Simulation summary

compound	system	theory	remark	isotropic ⁶⁹Ga hyperfine coupling a [MHz]	axial ⁶⁹Ga hyperfine coupling b (A∥ = a + 2b) [MHz]
GaN	cadmium at the gallium position paired with manganese at the gallium position, charge +1, spin 1, about Cs symmetry, nucleus: Ga with 4 N at 1.92 to 2.01 Å, 3.22 Å from the atom with the most spin, mean of 2 alike	HSE06	the isotropic part lacks core polarization	27.8	1.93